Computed values

1. Cs₂PbI₄ [Fd3̄m]: GGA-PBE mass density 3.69 g/cc, E_hull (compound itself excluded from the hull) 76 meV/atom, E_coh per atom 2.51 eV per atom
2. 4H-BaSrMn₂O₆: r²SCAN+U mass density 5.84 g/cc
3. Ba2BN2H3 [I4mm]: r2SCAN meta-GGA mass density 4.13 g/cc, E_coh per atom 4.11 eV per atom
4. RbAu₃Se₂ [P3̄m1]: GGA-PBE mass density 7.18 g/cc, E_hull (compound itself excluded from the hull) -40 meV/atom, E_coh per atom 2.98 eV per atom